Computed values

When Al2 Ru1 Ti1 (Fm-3m, #225) (at a pressure of 4.5 GPa) is calculated with r²SCAN, the density of states within about 0.2 eV of the Fermi level is 0.918 states/eV per atom, the mean Fermi velocity is 2.655 10⁵ m/s and the spin polarisation near the Fermi level is 75.00 %.
We ran LDA on Al4 Ni3 (C2/m, #12) (-1% strain applied along the [001] axis) and found that its density of states within about 0.2 eV of the Fermi level is 0.482 states/eV per atom.
When ordered Sn0.2Si0.8 (R-3m, #166) (at the lattice parameters of GeSi4) is calculated with GGA-PBE, the density of states within about 0.2 eV of the Fermi level is 0.084 states/eV per atom.
When Bi2 Cu1 Pd3 Sn2 (Pmm2, #25) is calculated with WC, the density of states within about 0.2 eV of the Fermi level is 0.456 states/eV per atom.